Computed values

Calculations on a sheet of ordered In0.5Ga0.5Te with HSE06 yield a calculated largest energy gap near the Fermi level of 2.112 eV and a calculated occupied-unoccupied gap of 2.112 eV.